Simulation summary

With rev-vdW-DF2, we obtain for the surface reaction SiClF2_ads → SiClF_ads + F_ads on CoSi2(110), Co/Si termination a Si-F bond length in the transition state (breaking bond) of 2.48 Å, a magnitude of the TS imaginary frequency with the slab atoms held fixed of 45 1/cm, a net charge on the adsorbate at the saddle point (Bader partitioning) of -0.60 e and a ZPE(TS) − ZPE(reactant state) of -0.03 eV.